Calculated properties

Calculations on the reaction Cl(g) → Cl(surface) on initially clean Si(100)-p(2×2) with buckled dimers after adsorption of 6.8 Cl atoms per nm² (periodic surface cell, 1.18 nm² in area) with rev-vdW-DF2//r2SCAN+rVV10 (remark: r2SCAN+rVV10 missed its lab check on metals) yield a mean reaction energy (from zero up to this coverage) of -4.03 eV. Calculations on a surface Ru atom (bonded to H and 9 Ru; 1.2 Å below the adsorbate-free surface's top heavy atom) beside intact adsorbed HexSH on (2×2)-O/Ru(0001) (0.25 ML, hcp hollow) (0.99 nm⁻² coverage) with RPBE ΔSCF on r2SCAN+rVV10 geometries (remark: its lab check passed, but had no case like this) yield a core-level Ru 3d5/2 binding energy (from the Fermi level, calibrated to one measured line) of 279.57 eV and a core-level Ru 3d5/2 binding-energy shift (relative to the substrate's own line) of -0.43 eV. Calculations on the reaction NH* + O* → OH* + N* on Mo/Si-terminated tetragonal MoSi2(110) with harmonic transition-state theory on r2SCAN+rVV10//rev-vdW-DF2 (remark: the same calculation in rev-vdW-DF2 missed its lab check on barriers) yield a log10 of the forward rate constant in s⁻¹ (200 °C, per site at unit coverages) of 0.9, a log10 of the forward rate constant in s⁻¹ (300 °C, per site at unit coverages) of 2.9, a log10 of the forward rate constant in s⁻¹ (400 °C, per site at unit coverages) of 4.4 and a log10 of the backward rate constant in s⁻¹ (300 °C, per site at unit coverages) of 7.3. Calculations on the point defect Y<sub>Ga</sub> in gallium nitride (neutral point defects, number density 1·10²⁰ cm⁻³) with r2SCAN + T-matrix and Boltzmann transport (remark: this method missed its lab check) yield a mean phonon-defect scattering rate from the mass change alone (1 THz) of 0.0035 ns⁻¹, a mean phonon-defect scattering rate from the mass change alone (1.5 THz) of 0.019 ns⁻¹, a mean phonon-defect scattering rate from the mass change alone (2 THz) of 0.067 ns⁻¹, a mean phonon-defect scattering rate from the mass change alone (3 THz) of 0.49 ns⁻¹, a mean phonon-defect scattering rate from the mass change alone (4 THz) of 3.7 ns⁻¹ and a mean phonon-defect scattering rate from the mass change alone (6 THz) of 7.0 ns⁻¹. Calculations on SiF/C54-TiSi<sub>2</sub>(111) (Si-terminated, Si precoverage 17.6 nm⁻²) (slab area 1.36 × 10⁻¹⁴ cm² per cell) with r2SCAN+rVV10//rev-vdW-DF2 (remark: the same calculation in rev-vdW-DF2 missed its lab check on clean surfaces; the surface itself rearranges; the layer rearranges into a lower form than its reference; the layer has a lower arrangement that the search missed; the search may have missed a lower arrangement of the layer) yield a formation energy (against HF(g), SiH4(g) and H2(g)) of -1.65 eV. Calculations on an In atom (bonded to 6 O at 2.07 to 2.60 Å) in non-crystalline In–Ga–Zn oxide with [In]:[Ga]:[Zn] = 2:2:1 (quenched sample no. 3, free of defects) with HSE06 on r2SCAN geometries (remark: such values missed their lab check, which had only other elements; a learned potential made the glass) yield a quadrupole coupling C_Q of ¹¹⁵In of -172 MHz. Calculations on the gas-phase protolysis Ru(C2H5)Cp(CO)2 + HCOOH → Ru(HCOO)Cp(CO)2 + C2H6 with ωB97X-D3(BJ) yield a transition-state entropy at 298 K and 1 bar (relative to the separated reactants, singlet path, step 1 of 2) of -169.8 J/(mol K) and a zero-point contribution to the transition-state enthalpy (relative to the separated reactants, singlet path, step 1 of 2) of -10.4 kJ/mol. Calculations on Nb(O)H2⁻(g) → NbH2(g) + O⁻(g) with ωB97M-V//ωB97X-D3(BJ) (remark: not checked against measurements; unsure, as CCSD(T) disagrees) yield a dissociation energy at 0 K of 7.71 eV. Calculations on H randomly substituted for N in tantalum nitride (space group Fm-3m) (5.8 defects per 100 lattice sites, i.e. 12% of the N sublattice) with PBEsol (remark: the perfect host distorts too) yield a density of states at the Fermi level of 0.31 states/(eV atom). Calculations on the (110) APB in cadmium telluride (space group F-43m) (after lateral rigid-body translation from the ideal structure, 2% in-plane biaxial tensile strain, fault spacing 30 Å) with r2SCAN (remark: not checked against measurements) yield a calculated band gap without the fault of 0.974 eV. With RPBE ΔSCF on r2SCAN+rVV10 geometries, we obtain for a surface Co atom (bonded to H and 7 Si; 0.6 Å below the adsorbate-free surface's top heavy atom) beside reacted AlH3(NMe3) (split into C3H11AlN (on Co and Si) and H (on Co)) on CoSi<sub>2</sub>(111) without adsorbates, its outer trilayer consisting of one Co plane between two Si planes (0.91 nm⁻² coverage) (remark: its lab check passed, but had no case like this; other products may be lower) a core-level Co 2p3/2 binding-energy shift (relative to the substrate's own line) of -0.07 eV. Calculations on the third transition state in the aqueous cleavage of the Si-N bond of SiF3-NHSiH3 (a cluster model of silicon nitride) by H3PO4 with H3O⁺ (3 further explicit waters, etchant at 1 mol/L, its parts already together, associative path; at this point: Si-O forms and H transfer) with B3LYP-D4/C-PCM yield a Si-N distance (bond to the leaving group) of 1.911 Å, a magnitude of the imaginary frequency of 83 cm-1, a Si-O distance (forming bond) of 2.884 Å and an angle between the forming bond and the bond to the leaving group of 88 degrees.